First-principles data

## HfO2 in Pca21, Y on Hf's site next to Y on Hf's site
HSE06 results
remark: the host may rearrange around Y_Hf–Y_Hf(+1); the host may rearrange around Y_Hf(+1)
Eb (isolated defects minus complex) for Y_Hf^{0} + Y_Hf^{+} → (Y_Hf–Y_Hf)^{+}: 0.35 eV